KSr(CO3)F (P-6m2)
functional: r2SCAN
heat of formation: -2.60 eV/atom